Simulation summary

We ran harmonic transition-state theory on r2SCAN+rVV10//rev-vdW-DF2 on the surface reaction N$_{2}$O* → N$_{2}$* + O* on the (0001) face of ruthenium at an initial methylcyclopentadienyl (MeCp) coverage of 1.9 nm⁻² (slab area 1.59 × 10⁻¹⁴ cm² per cell) (remark: the same calculation in rev-vdW-DF2 missed its lab check on clean surfaces' barriers) and found that its log10 of the forward rate constant in s⁻¹ (200 °C) is 11.1, its log10 of the forward rate constant in s⁻¹ (300 °C) is 11.4, its log10 of the forward rate constant in s⁻¹ (400 °C) is 11.7, its log10 of the backward rate constant in s⁻¹ (300 °C, per site at unit coverages) is -14.2 and its log10 of the reaction probability per collision from the gas (300 °C, if the layer doesn't block it) is 0.0.
We ran harmonic transition-state theory on r2SCAN+rVV10//rev-vdW-DF2 on CH$_{3}$CH$_{2}$I* dissociation to CH$_{2}$CH$_{2}$I* + H* on CH$_{2}$CHCHCH$_{2}$/Mo(110) with 1.8 CH$_{2}$CHCHCH$_{2}$ species/nm² (slab area 1.12 × 10⁻¹⁴ cm² per cell) (remark: the same calculation in rev-vdW-DF2 missed its lab check on clean surfaces' barriers; the layer has a lower arrangement that the search missed; the saddle is mainly another motion than the bond's breaking; further bonds break past the saddle) and found that its log10 of the forward rate constant in s⁻¹ (200 °C) is 12.5, its log10 of the forward rate constant in s⁻¹ (300 °C) is 12.6 and its log10 of the forward rate constant in s⁻¹ (400 °C) is 12.7.
We ran harmonic transition-state theory on optB88-vdW//rev-vdW-DF2 on cyclo[CH$_{2}$CH$_{2}$CH$_{2}$CH$_{2}$CH]_ads → cyclo[CH$_{2}$CH$_{2}$CH$_{2}$CHCH]_ads + H_ads at the rhodium (100) surface (remark: the same calculation in rev-vdW-DF2 missed its lab check on barriers) and found that its log10 of the forward rate constant in s⁻¹ (200 °C) is 10.6, its log10 of the forward rate constant in s⁻¹ (300 °C) is 10.9, its log10 of the forward rate constant in s⁻¹ (400 °C) is 11.2 and its log10 of the backward rate constant in s⁻¹ (300 °C, per site at unit coverages) is 6.8.
We ran harmonic transition-state theory on rev-vdW-DF2 on IrCl(CO)$_{3}$* dissociation to Ir(CO)$_{3}$* + Cl* on Cl/Ir(111) with an initial coverage of 6.8 Cl atoms/nm² (slab area 1.03 × 10⁻¹⁴ cm² per cell) (remark: this method missed its lab check on clean surfaces' barriers; the barrier may be too high, as the path starts above the reactants' lowest state; the saddle has no imaginary mode on a rigid slab; may be too fast, as any rise to the separated fragments isn't counted) and found that its log10 of the forward rate constant in s⁻¹ (200 °C) is 6.8, its log10 of the forward rate constant in s⁻¹ (300 °C) is 7.8, its log10 of the forward rate constant in s⁻¹ (400 °C) is 8.6 and its log10 of the reaction probability per collision from the gas (300 °C, if the layer doesn't block it) is 0.0.